{"compound": "Nb3Co8", "space_group": "C2/m", "method": "r²SCAN", "density of states within about 0.4 eV of the Fermi level [states/eV per atom]": 0.883, "spin polarisation near the Fermi level [%]": -51.79, "largest spin moment on one atom [μB]": 1.471}
{"compound": "Si2GeC", "space_group": "P6_3mc, No. 186", "method": "LDA", "density of states within about 0.4 eV of the Fermi level [states/eV per atom]": 0.199}
{"compound": "TaAsP", "space_group": "Cm, No. 8", "method": "LDA", "density of states within about 0.4 eV of the Fermi level [states/eV per atom]": 0.120}
{"compound": "AlB2-type YB2", "system": "point defect Sc_Y, 1-in-8 replacement", "method": "LDA", "density of states within about 0.4 eV of the Fermi level [states/eV per atom]": 0.343}
{"compound": "SiMo4Ge7", "space_group": "Pm, No. 6", "system": "point defect Al_Ge (site 6 of 7), x_Al = 14.3%", "method": "GGA-PBEsol", "density of states within about 0.4 eV of the Fermi level [states/eV per atom]": 0.281}
{"compound": "Mo7RuN8", "space_group": "P-3m1", "system": "Nb substituting for Mo (site 3 of 4), 14.3% Nb", "method": "rSCAN", "density of states within about 0.4 eV of the Fermi level [states/eV per atom]": 0.463}
{"compound": "Ga2NP", "space_group": "P3m1, No. 156", "system": "point defect Si_Ga (next to 1 N), x_Si = 5.56%", "method": "WC", "density of states within about 0.4 eV of the Fermi level [states/eV per atom]": 0.061}
{"compound": "TaMoS2Se2", "space_group": "P-6m2, No. 187", "system": "point defect Bi_Ta, 1-in-4 replacement", "method": "GGA-PBEsol", "density of states within about 0.4 eV of the Fermi level [states/eV per atom]": 0.285}
{"compound": "ScNi2", "space_group": "Fd-3m, No. 227", "system": "point defect Ti_Sc, 1-in-8 replacement", "method": "GGA-PBE", "density of states within about 0.4 eV of the Fermi level [states/eV per atom]": 0.902}
{"compound": "Pt2B", "space_group": "P63/mmc", "method": "GGA-PBE", "density of states within about 0.4 eV of the Fermi level [states/eV per atom]": 0.515}
{"compound": "LiRh", "space_group": "P-6m2, No. 187", "system": "point defect Li_i^{×}, calculated in a cell of 36 atoms", "method": "GGA-PBEsol", "density of states within about 0.4 eV of the Fermi level [states/eV per atom]": 0.634}
{"compound": "zinc-blende GdO", "system": "point defect Zr_Gd, 1-in-16 replacement", "method": "r²SCAN", "density of states within about 0.4 eV of the Fermi level [states/eV per atom]": 0.245, "spin polarisation near the Fermi level [%]": -14.02, "net spin moment of the cell [μB]": 120, "largest spin moment on one atom [μB]": 7.002}
{"compound": "C11b NbSi2", "method": "PW91", "density of states within about 0.4 eV of the Fermi level [states/eV per atom]": 0.347}
{"compound": "Ga4Sb3P", "space_group": "P-43m, No. 215", "method": "GGA-PBE", "remark": "doubtful", "density of states within about 0.4 eV of the Fermi level [states/eV per atom]": 0.044}
{"compound": "Cd2SnSe3", "space_group": "P-3m1, No. 164", "system": "point defect Sn_i^{×}, calculated in a cell of 24 atoms", "method": "GGA-PBE", "density of states within about 0.4 eV of the Fermi level [states/eV per atom]": 0.241}
{"compound": "NbWAlC", "space_group": "P-6m2, No. 187", "system": "point defect N_C, 1-in-8 replacement", "method": "r²SCAN", "density of states within about 0.4 eV of the Fermi level [states/eV per atom]": 0.457}
{"compound": "RuIr3O8", "space_group": "C2/m, No. 12", "method": "r²SCAN", "density of states within about 0.4 eV of the Fermi level [states/eV per atom]": 0.457}
{"compound": "NiPtCd2Al8", "space_group": "P2/m, No. 10", "method": "GGA-PBEsol", "density of states within about 0.4 eV of the Fermi level [states/eV per atom]": 0.316, "energy of mixing from PtCdAl4 and NiCdAl4 in the R-3m structure [meV/atom]": 2.507}
{"compound": "WNbS2Se2", "space_group": "P3m1, No. 156", "system": "point defect Li_i^{×}, calculated in a cell of 24 atoms", "method": "GFN1-xTB (tight binding)", "density of states within about 0.4 eV of the Fermi level [states/eV per atom]": 0.397}
{"compound": "HfMgB4", "space_group": "Immm", "method": "GGA-PBE", "density of states within about 0.4 eV of the Fermi level [states/eV per atom]": 0.205, "Drude plasma energy (mean over directions) [eV]": 4.677, "resistivity times mean free path, ρλ (mean over directions) [10⁻¹⁶ Ω m²]": 14.39, "energy of mixing from MgB2 and HfB2 in the P6/mmm structure [meV/atom]": 54.33}
{"compound": "TaMoS4", "space_group": "P-3m1, No. 164", "system": "point defect V_S^{×} (site 2 of 4), calculated in a cell of 36 atoms", "method": "PBE+D3(BJ)", "remark": "doubtful", "density of states within about 0.4 eV of the Fermi level [states/eV per atom]": 0.289}
{"compound": "Ge3Si2C", "space_group": "P3m1, No. 156", "system": "point defect Si_C^{×}, calculated in a cell of 24 atoms", "method": "optB88-vdW", "density of states within about 0.4 eV of the Fermi level [states/eV per atom]": 0.102}
{"compound": "Si5C3Sn2", "space_group": "Cm, No. 8", "method": "LDA", "density of states within about 0.4 eV of the Fermi level [states/eV per atom]": 0.204}
{"compound": "MgCu2-type CaAl2", "system": "point defect Al_Ca^{×}, calculated in a cell of 24 atoms", "method": "LDA", "density of states within about 0.4 eV of the Fermi level [states/eV per atom]": 0.498}
{"compound": "ThCu2Si2", "space_group": "I4/mmm, No. 139", "system": "point defect V_Cu^{×}, calculated in a cell of 25 atoms", "method": "r2SCAN+D3(BJ)", "density of states within about 0.4 eV of the Fermi level [states/eV per atom]": 0.269}
{"compound": "HfZr2CN2", "space_group": "P-3m1, No. 164", "system": "point defect P_C, 1-in-4 replacement", "method": "GGA-PBEsol", "density of states within about 0.4 eV of the Fermi level [states/eV per atom]": 0.305}
{"compound": "SnSi4Ge5", "space_group": "Cm, No. 8", "system": "point defect Al_Si (site 4 of 4), 1-in-12 replacement", "method": "GGA-PBEsol", "density of states within about 0.4 eV of the Fermi level [states/eV per atom]": 0.106}
{"compound": "NiP", "space_group": "Pbca, No. 61", "system": "(010)-oriented surface, t_film = 10.3 Å", "method": "GGA-PBE", "density of states within about 0.4 eV of the Fermi level [states/eV per atom]": 0.461}
{"compound": "TiSnSe4", "space_group": "P-3m1", "system": "neutral Ti vacancy, 24-atom cell", "method": "rSCAN", "density of states within about 0.4 eV of the Fermi level [states/eV per atom]": 0.290}
{"compound": "Hf2ZrTi2N5", "space_group": "R-3m", "system": "C substituting for N (next to 6 Hf), 20% C", "method": "SCAN", "density of states within about 0.4 eV of the Fermi level [states/eV per atom]": 0.333}
{"compound": "CaCuP", "space_group": "P6_3/mmc, No. 194", "system": "point defect Pb_Cu, 1-in-8 replacement", "method": "LDA", "density of states within about 0.4 eV of the Fermi level [states/eV per atom]": 0.278}
{"compound": "TiGeSi", "space_group": "F222, No. 22", "method": "r2SCAN+rVV10+SOC", "density of states within about 0.4 eV of the Fermi level [states/eV per atom]": 0.331}